Calculated properties

single Cu atom adsorbed on the H-passivated Si(100)-2×1 surface with one H per dimer atom by GGA-PBEsol (remark: the same calculation in r2SCAN+rVV10 missed its lab check on metal adatoms; the adatom is metastable, as it's lower once it enters or rearranges the surface) -> adatom adsorption energy, E_ads = E(slab+atom) − E(slab) − E(atom) -2.131 eV
zinc-blende AlP, Fe_i defect by DD-RSH-CAM -> distance between Fe and its nearest neighbor P in the +2 charge state 2.40 Å, distance between Fe and its nearest neighbor P in the +1 charge state 2.36 Å